First-principles data

According to HSE06 on r²SCAN geometries, an O atom (bonded to 1 Ga and 2 Zn; 3.11 Å from the defect) at interstitial H (charge -1; as H on metal; nearest metals Zn at 1.6 Å, Zn at 1.7 Å, In at 2.3 Å, Ga at 3.3 Å and Zn at 3.5 Å) in amorphous InGaZnO4 of low density (5.53 g/cm³) (remark: such values missed their lab check; a learned potential made the glass; usually not the lowest form at this charge) has a ¹⁷O QCC (C_Q) of 3.86 MHz.